Q: What does DFT (LDA) give for the (101) facet of In4AgAu (P4/mmm, no. 123) (d_slab = 7.6 Å)?
A: The work function is 4.18 eV.